Simulation summary

PrBi (space group Fm-3m); r²SCAN+rVV10; shear modulus 33 GPa; Young's modulus 83 GPa
CNiO$_3$ (space group R$\bar{3}$c, No. 167); r²SCAN; shear modulus 78 GPa; Young's modulus 200 GPa
tetradymite Bi$_2$STe$_2$; r²SCAN+D4; shear modulus 17 GPa; Young's modulus 42 GPa
PtTe (space group R$\bar{3}$m, No. 166); r²SCAN+rVV10; shear modulus 29 GPa; Young's modulus 76 GPa
C$_3$Hf$_2$Zr$_2$ (space group C2/m, No. 12); r²SCAN; shear modulus 135 GPa; Young's modulus 325 GPa
InMo$_6$RbSe$_6$ (space group P$\bar{6}$, No. 174); r²SCAN; shear modulus 19 GPa; Young's modulus 49 GPa
BaN$_2$V (space group P4/nmm, No. 129); r²SCAN; shear modulus 41 GPa; Young's modulus 108 GPa
Ni5ZrO4(BO3)2 (space group Pmc21); r²SCAN; shear modulus 70 GPa; Young's modulus 184 GPa
HfTi3Ru4 (space group R-3m); r²SCAN; shear modulus 112 GPa; Young's modulus 288 GPa
BHf$_2$In (space group P6$_3$/mmc, No. 194); r²SCAN; shear modulus 72 GPa; Young's modulus 177 GPa
InS2 (space group C2/m); r²SCAN+rVV10; shear modulus 16 GPa; Young's modulus 43 GPa
C$_2$HfMo (space group R3m, No. 160); r²SCAN; shear modulus 200 GPa; Young's modulus 490 GPa
Mn$_2$O$_8$Ti$_3$ (space group P4$_3$32, No. 212); r²SCAN; shear modulus 41 GPa; Young's modulus 111 GPa
AlAsSZn (space group Pmn2$_1$, No. 31); r²SCAN; shear modulus 40 GPa; Young's modulus 101 GPa
C$_2$Ta$_3$ (space group R$\bar{3}$m, No. 166); r²SCAN; shear modulus 178 GPa; Young's modulus 444 GPa
Ni2CuSi4 (space group R-3m); r²SCAN; shear modulus 67 GPa; Young's modulus 174 GPa
H$_2$Mg$_3$O$_4$ (space group P$\bar{3}$m1, No. 164); r²SCAN+rVV10; shear modulus 60 GPa; Young's modulus 148 GPa
Fe$_2$MgY$_6$ (space group Immm, No. 71); r²SCAN; shear modulus 22 GPa; Young's modulus 58 GPa
C$_3$ReY$_3$ (space group Cmcm, No. 63); r²SCAN; shear modulus 73 GPa; Young's modulus 185 GPa
B$_4$Nb$_3$ (space group Immm, No. 71); r²SCAN+rVV10; shear modulus 218 GPa; Young's modulus 522 GPa
Ta (space group Im$\bar{3}$m, No. 229), spin-paired calculation; r²SCAN; shear modulus 66.4 GPa; Young's modulus 180 GPa [expt.: Ta (Im-3m): shear modulus = 69 GPa (0 K); Ta (body-centered cubic, Im-3m): Young's modulus = 186 GPa (298 K)]
O$_6$Sb$_2$U (space group C2/m, No. 12); r²SCAN+D4; shear modulus 37 GPa; Young's modulus 87 GPa
Ga$_4$K$_2$O$_7$ (space group P$\bar{3}$1m, No. 162); r²SCAN; shear modulus 74 GPa; Young's modulus 188 GPa
PdSe (space group P4$_2$/m, No. 84); r²SCAN; shear modulus 25 GPa; Young's modulus 69 GPa